Within optB86b-vdW, Ag on the Ru site in Al5Rh4Ru [P4/mmm] (1 out of 4) is found to have a mean density of states in a window of roughly ±0.4 eV centred on EF of 0.271 states/eV per atom.
Within DFT (r2SCAN), Ni on the Pd site (next to 4 Pd and 8 V) in Pd3V2 [I4/mmm] (1 out of 15) is found to have a ΔE_sub of 0.23 eV.
Within PET-OMAD-S (machine-learned potential), As on the Sn site in stannite SnHgCu2S4 (1 out of 4) is found to have a ΔE_sub of 1.42 eV.
Al3Ga2P4Sb [Imm2] was studied in DFT (r2SCAN), where its a equals 3.963 Å, its unit-cell parameter b equals 3.963 Å and its length of lattice vector c equals 28.01 Å.
A neutral O monovacancy (site 3 of 4) in ZnMgO2 [Cmmm] (supercell size: 24 atoms, reference: pure elements) was studied in DFT (r2SCAN), where its energy of formation equals 5.30 eV.
Ti4Mo2CoNi [I4/mmm] was studied in hybrid DFT (HSE06), where its mean density of states in a window of roughly ±0.4 eV centred on EF equals 0.675 states/eV per atom.
Ir4SeO7 [P1] (far pair) was studied in DFT-PBEsol, where its mean density of states in a window of roughly ±0.4 eV centred on EF equals 0.501 states/eV per atom and its pair binding energy (negative = bound) equals -0.831 eV.
The (11-20) surface of InGa4P5 [R3m] (5.9 Å film) was studied in DFT-PBEsol, where its average nearest-neighbor distance ⟨dNN⟩ equals 2.355 Å, its film thickness measured between the outermost atomic centers equals 4.673 Å and its shortest nearest-neighbor distance equals 2.318 Å.
BaCa2Mg [P4mm] was studied in DFT-PBEsol, where its formation energy equals -0.03 eV per atom.
Within DFT (r2SCAN), the (001) surface of ErTiSi [P4/nmm] (7.5 Å film) (remark: doubtful: the cell isn't fully relaxed) is found to have an electron work function of 2.77 eV.
Within DFT-PBEsol, AgLaOSe [P4/nmm] is found to have a CBM effective mass of 0.24 m_0.
Within SevenNet-0 (machine-learned potential), a neutral Cu monovacancy in CuZr5Sb3 [P63/mcm] (supercell size: 36 atoms, reference: pure elements) is found to have an energy of formation of 0.35 eV.
Within DFT (r2SCAN), SnCd2GeP4(100) surface [I-4] (14.5 Å thick film) is found to have an EA of 4.06 eV.
Ga4InP2Sb3 [R3m] was studied in DFT (r2SCAN), where its a equals 4.213 Å, its length of lattice vector c equals 51.62 Å, its D_calc equals 5.155 g/cc, its average nearest-neighbor distance ⟨dNN⟩ equals 2.498 Å and its shortest nearest-neighbor distance equals 2.359 Å.
Within vdW-DF, InZn2Ba4(10-11) surface [R-3m] (9.8 Å thick film) (remark: doubtful: it includes the strain energy of another functional's geometry) is found to have a surface energy per unit area of 0.49 J/m^2.
Within DFT (r2SCAN), the (110) surface of V3PN [Cmcm] (11.7 Å film) is found to have a surface energy per unit area of 2.23 J/m^2.
Within hybrid DFT (HSE06), Zn6HgCdTe8 [Cm] is found to have a calculated energy band gap of 1.52 eV.
Zn on the Cu site in Hg2CuBSe4 [I-4] (1 out of 5) was studied in PBEsol+D3 (remark: doubtful: it includes the strain energy of another functional's geometry), where its ΔE_sub equals -0.12 eV.
Within DFT (r2SCAN), Pd3Mo(11-20) surface [R-3m] (8.2 Å thick film) is found to have an electron work function of 4.56 eV.
Within hybrid DFT (HSE06), GaIn4AsSb4(100) surface [Imm2] (9.0 Å thick film) is found to have an ionization potential (IP) of 4.91 eV.
A neutral Bi monovacancy (next to 6 S) in Bi3TeS2 [P-3m1] (supercell size: 48 atoms, reference: pure elements) was studied in r2SCAN+D4 (remark: doubtful), where its energy of formation equals 2.89 eV.
Cu2AgNi(11-20) surface [R3m] (6.6 Å thick film) was studied in HISS, where its calculated energy band gap equals 0.00 eV.
A neutral Tl monovacancy (site 1 of 2) in Tl3FrI4 [Cmmm] (32-atom simulation cell) was studied in DFT-PBEsol (remark: doubtful: the moment doesn't fit the electron count, so bands are partly filled on this k-mesh), where its total spin moment ms of the cell equals 0.715 μ_B and its largest local spin magnetic moment μ_spin equals 0.068 μ_B.
O on the N site (next to 1 C) in Mn(dca)2 [P42/mnm] (1 out of 24) was studied in PBE0 (remark: not the ground state; doubtful: the run may have ended in a false, metastable or unconverged electronic or spin state), where its total spin moment ms of the cell equals 21 μ_B.
Ru2Y [P63/mmc] was studied in DFT (r2SCAN), where its calculated energy band gap equals 0.00 eV. In experiments on it, the band gap is 0 eV (C14, a metal, no gap).
Within MS-B86bl, FeRuP2 [Pmc21] is found to have an average volume per atom of 12.2 Å³ per atom.
Within rVV10, As on the Te site (next to 1 V and 2 Zr) in VZr3Te8 [R-3m] (1 out of 16) is found to have a ΔE_sub of 0.69 eV.
Bi on the Te site (site 1 of 7) in Cd8SeTe7 [P3m1] (1 out of 21) was studied in hybrid DFT (HSE06), where its calculated largest eigenvalue gap in the neighborhood of the Fermi level equals 0.783 eV and its calculated HOMO-LUMO energy gap ΔEHL equals 0.000 eV.
Neutral antisite Ru on the Nb sublattice in Ru9MoNb2 [P4/mmm] (48-atom simulation cell) was studied in DFT (r2SCAN), where its average outward movement of the atoms coordinating the defect site equals -0.065 Å and its maximum displacement of a host atom from its unrelaxed position equals 0.075 Å.
Within vdW-DF3-opt1, ZrYGe [I4/mmm] is found to have a mean density of states in a window of roughly ±0.2 eV centred on EF of 1.150 states/eV per atom.
A neutral F monovacancy (site 1 of 6) in a sheet of Bi2ZnF12 (supercell size: 30 atoms, reference: pure elements) was studied in SevenNet-0+D3(BJ) (machine-learned potential), where its energy of formation equals 1.41 eV.
Within DFT (r2SCAN), neutral antisite Ti on the Zr sublattice in Ti3Zr2C5 [R-3m] (supercell size: 40 atoms, reference: pure elements) is found to have an energy of formation of 0.07 eV.